Computed values

We ran PET-OMat-S (machine-learned potential) on V_Si⁰ in LaNi₂Si in No. 166 (pure-element reservoirs, 32-atom supercell) and found that its energy of formation is 3.24 eV. We ran HSE06 on a thin film exposing the (110) face of TaTiRu₂ (thickness: approx. 9 Å) and found that its calculated Eg is 0.00 eV. We ran PBE on the (11-20) surface of LuScPt2Bi2 in R3m (4.7 Å film) and found that its surface energy is 0.91 J/m^2. When a (001) film of MoGe2 (about 8 Å thick, with As for the outermost Ge) is calculated with PBEsol, the electron work function is 4.81 eV.